DFT results

compound  symmetry  method  shortest distance from Ca to its first shell of neighbours [Å]  longest distance from Ca to its first shell of neighbours [Å]
BrCa2N2  C2/c  DFT-r2SCAN  2.236  2.710